Computed values

α-cristobalite SiO2(101) surface with 4.9 single silanol groups per nm², those unreacted O-H bonds that were held in place (2 per cell) around the step O-SiMe3* + Si2Cl6 → O-Si(SiCl3)Cl2* + SiMe3Cl (earlier: SiMe3(NMe2) binds at O-H and loses NMe2 as HNMe2; SiCl3 = trichlorosilyl), 1.6 nm² per periodic cell
functional: finite-field PBEsol
remark: not checked against measurements; each bond is taken as a local mode
total infrared stretching intensity before the reaction step, polarised perpendicular to the surface: 14 km/mol